Computed values

Calculations on a palladium-on-niobium substitution (PdNb) in Nb3Se4 (P63/m, No. 176) (on 1 of 12 sublattice sites) with PBEsol yield a density of states within about 0.4 eV of the Fermi level of 0.407 states/eV per atom.

Calculations on neutral hydrogen in an interstitial position (H_i) in HfPdCu (P4/nmm, No. 129) (periodic cell with 24 atoms) with BEEF-vdW yield a density of states within about 0.4 eV of the Fermi level of 0.325 states/eV per atom.

With HSE03, we obtain for neutral oxygen in an interstitial position (O_i) in Ca3Ag4Al7 (P-1, No. 2) (periodic cell with 28 atoms) a density of states within about 0.4 eV of the Fermi level of 0.321 states/eV per atom.

With HSE06, we obtain for ZrCo3B2 (R-3m, No. 166) a density of states within about 0.4 eV of the Fermi level of 0.292 states/eV per atom.

With vdW-DF3-opt2, we obtain for TiMn12 (C2/m, No. 12) a density of states within about 0.4 eV of the Fermi level of 1.322 states/eV per atom.

Calculations on MgV2O4 (I41/amd, No. 141) with r2SCAN+D3(BJ)-ATM (remark: doubtful: the run may have ended in a false, metastable or unconverged electronic or spin state) yield a density of states within about 0.4 eV of the Fermi level of 0.448 states/eV per atom.

With TASK, we obtain for a neutral native gold interstitial (Au_i) in ZrAu3 (Pmmn, No. 59) (periodic cell with 32 atoms) a density of states within about 0.4 eV of the Fermi level of 0.365 states/eV per atom.

With HISS, we obtain for a nickel-on-palladium substitution (NiPd) (10-fold site) in CaPd12 (P6/mmm, No. 191) (on 1 of 36 sublattice sites) a density of states within about 0.4 eV of the Fermi level of 0.423 states/eV per atom, a spin polarisation near the Fermi level of -52.21 % and a largest spin moment on one atom of 1.601 μB.

Calculations on MgLaScIn (F-43m) with PBEsol yield a density of states within about 0.4 eV of the Fermi level of 0.792 states/eV per atom.

With mBEEF, we obtain for Zr2Fe3Ni (R-3m, No. 166) (remark: not the ground state) a density of states within about 0.4 eV of the Fermi level of 0.929 states/eV per atom, a spin polarisation near the Fermi level of -41.99 % and a largest spin moment on one atom of 2.042 μB.

Calculations on a germanium-on-carbon substitution (GeC) in alpha-niobium subcarbide (Pnma, No. 62) (on 1 of 8 sublattice sites) with v2-sregTM yield a density of states within about 0.4 eV of the Fermi level of 0.503 states/eV per atom.

Calculations on Hf2Ni9As (P4/mmm, No. 123) with N12 yield a density of states within about 0.4 eV of the Fermi level of 0.428 states/eV per atom.

With r²SCAN, we obtain for Cd substituting for Pd in Ba2SrPd (Immm) (20% Cd) a density of states within about 0.4 eV of the Fermi level of 0.915 states/eV per atom.

With optB86b-vdW, we obtain for a neutral C interstitial in Mg12In3Bi (P4/mmm) (32-atom cell) (remark: doubtful) a density of states within about 0.4 eV of the Fermi level of 0.390 states/eV per atom.

With HSE06, we obtain for a neutral vacant silicon site (VSi) (site 3 of 5) in Si5C3 (P3m1, No. 156) (periodic cell with 32 atoms) a density of states within about 0.4 eV of the Fermi level of 0.086 states/eV per atom.

Calculations on a neutral vacant copper site (VCu) (site 2 of 3) in AuCu5 (Cmmm, No. 65) (periodic cell with 36 atoms) with PBEsol yield a density of states within about 0.4 eV of the Fermi level of 0.296 states/eV per atom.

Calculations on a neutral vacant copper site (VCu) in CaPt3Cu2 (P6/mmm, No. 191) (periodic cell with 36 atoms) with PBEsol yield a density of states within about 0.4 eV of the Fermi level of 0.603 states/eV per atom.

Calculations on NaBa3Ru2O9 (P-3m1, No. 164) with LDA yield a density of states within about 0.4 eV of the Fermi level of 0.626 states/eV per atom.

With SG4, we obtain for I substituting for Te (site 1 of 3) in Pt3PdTe8 (C2/m) (1 in 24) a density of states within about 0.4 eV of the Fermi level of 0.430 states/eV per atom.

With r²SCAN, we obtain for a germanium-on-silicon substitution (GeSi) (site 1 of 3) in La2Pt3AgSi4 (P-4m2, No. 115) (dopant: Ge, 12.5%) a density of states within about 0.4 eV of the Fermi level of 0.403 states/eV per atom.

With r²SCAN, we obtain for a neutral vacant nickel site (VNi) in Ba2NiAuAs2 (P-6m2, No. 187) (periodic cell with 24 atoms) a density of states within about 0.4 eV of the Fermi level of 0.410 states/eV per atom.

With PBEsol, we obtain for a neutral In vacancy (4-fold site) in RbIn4 (I4/mmm) (25-atom cell) a density of states within about 0.4 eV of the Fermi level of 0.399 states/eV per atom.

With HISS+SOC, we obtain for a neutral vacant arsenic site (VAs) in Ca2Rh3As (R-3m, No. 166) (periodic cell with 24 atoms) a density of states within about 0.4 eV of the Fermi level of 0.356 states/eV per atom.

With r²SCAN, we obtain for Y2Pt5Cu5 (Pmmm, No. 47) a density of states within about 0.4 eV of the Fermi level of 0.362 states/eV per atom.

With HSE06, we obtain for ordered Sn0.3125Ge0.375Si0.3125 (P3m1, No. 156) a density of states within about 0.4 eV of the Fermi level of 0.085 states/eV per atom.

With HISS, we obtain for a neutral scandium-on-magnesium antisite defect (ScMg) (next to 1 Mg, 3 Sc and 12 Zn) in Mg3ScZn8 (P3m1, No. 156) (periodic cell with 36 atoms) a density of states within about 0.4 eV of the Fermi level of 0.298 states/eV per atom.

With SG4, we obtain for Ag substituting for Cu in AuCu2Zn (Pmmm) (1 in 16) a density of states within about 0.4 eV of the Fermi level of 0.288 states/eV per atom.

Calculations on a neutral O interstitial in ScPt7 (Fm-3m) (32-atom cell) with HISS yield a density of states within about 0.4 eV of the Fermi level of 0.605 states/eV per atom.

Calculations on a neutral zirconium-on-vanadium antisite defect (Zr_V) in ZrVRh6 (P4/mmm, No. 123) (periodic cell with 32 atoms) with r²SCAN yield a density of states within about 0.4 eV of the Fermi level of 0.741 states/eV per atom.

Calculations on a neutral rhodium-on-aluminum antisite defect (RhAl) in RhPtAl2 (Cmmm, No. 65) (periodic cell with 32 atoms) with MS-PBEl yield a density of states within about 0.4 eV of the Fermi level of 0.309 states/eV per atom.

With r²SCAN, we obtain for a neutral nickel-on-aluminum antisite defect (NiAl) in MgNi2Al (Fm-3m, No. 225) (periodic cell with 32 atoms) a density of states within about 0.4 eV of the Fermi level of 0.587 states/eV per atom.

With r²SCAN, we obtain for a niobium-on-hafnium substitution (NbHf) in Hf2Cr3Si (P63/mmc, No. 194) (on 1 of 12 sublattice sites) a density of states within about 0.4 eV of the Fermi level of 0.841 states/eV per atom.